Task: estimate the rVV10 result for S7SeSn3V in P3m1 ((0001) plane strained biaxially by -3%, remaining dimensions unchanged).
Answer: computed bandgap 0.0 eV

Task: estimate the evGW@r2SCAN result for C6H8B2O4 in P-1 (-1.2% biaxial strain in the (010) plane).
Answer: computed bandgap 6.5 eV